Calculated properties

formula; space group; method; F_vib including zero-point energy at 50 K [meV atom⁻¹]; F_vib including zero-point energy at 100 K [meV atom⁻¹]; F_vib including zero-point energy at 200 K [meV atom⁻¹]; F_vib including zero-point energy at 298 K [meV atom⁻¹]; F_vib including zero-point energy at 600 K [meV atom⁻¹]; F_vib including zero-point energy at 1000 K [meV atom⁻¹]
TmVO3; Pnma; r2SCAN+U; 65; 64; 55; 39; -47; -217
ZnScAlO₄; Imma; r2SCAN; 74; 73; 67; 54; -20; -172
CrVO₃; R3c; r2SCAN+U; 75; 74; 69; 58; -12; -160
Tm(SeO₃)Cl; Pnma; r2SCAN; 57; 54; 39; 16; -92; -292